crystal; space group; case; method; remark; result
Hg in 10 nm of Ga21In15N36; -; -; HSE06 multiphonon and radiative capture coefficients in Shockley-Read-Hall statistics; -; log10 of the SRH lifetime -4.43 s
Pb3Ta2Nb2O13; Cm, no. 8; -; a learned potential, harmonic, on a structure that the potential relaxed and DFT didn't; -; "lowest optical phonon at Γ (negative if imaginary) by a learned potential -95 cm⁻¹; highest phonon at Γ without the LO shift by a learned potential 900 cm⁻¹; lowest phonon among the waves that double the cell (negative if imaginary) by a learned potential -92 cm⁻¹; most imaginary phonon (negative, or 0 if there is none) by a learned potential -95 cm⁻¹; top of the phonon spectrum by a learned potential 916 cm⁻¹"
Pt3Sn/Pt(111) at −2% strain, 110 °C; -; -; RPBE adsorption energies and vibrations in a desorption rate by detailed balance; -; desorption temperature 268 K
Mg knocked out of AlP at −1.1% strain; -; -; VASP (LDA); -; "least electron energy that displaces 81.9 keV; energy of the Frenkel pair 3.69 eV; barrier against return 0.815 eV; pair's relaxation volume -11.0 Å³"
LiBaYTe3; Cmcm; -; r²SCAN+rVV10; -; "density 5.33 g/cm³; cohesive energy 4.36 eV/atom"
SrPdAs; P63/mmc; (10-12) surface; r²SCAN+rVV10; -; surface energy 0.97 J/m²
elpasolite Cs2NaYF6; Fm-3m; -; HSE06; -; theoretical band gap 9.30 eV
H2Si(NMe2)2 precursor at a process temperature of 150 °C; -; -; B3LYP-D3(BJ) energies with OrbMol vibrations in transition-state theory and a hole-coating simulation; -; log10 of the slower surface's coated share -7.75
MgZnF4; Cmmm, no. 65; -; G₀W₀@r²SCAN; -; "least direct gap by G0W0 from r2SCAN 9.93 eV; excess of the least direct gap over the band gap by G0W0 from r2SCAN 0.04 eV"
Cu3Te2; P4/nmm, no. 129; (001) surface plane; r2SCAN; -; surface energy 0.07 J/m²
vacant triply coordinated oxygen site next to a single Sc atom in HfO2 with Δμ(O) set to −2.6 eV; -; -; HSE06; Fermi level 2 eV below the conduction edge; formation energy 2.55 eV
WSiO5; Cc, no. 9; -; HSE06; -; theoretical least direct gap 4.66 eV